DFT results

YCuS2 (P3m1, trigonal) / r²SCAN / electron effective mass: 0.84 m_0
K2ReBr4F2 (C2/m) / r²SCAN+rVV10 / effective electron mass in the b direction: 6.3 m_0 / electron effective mass me* along the c direction: 7.9 m_0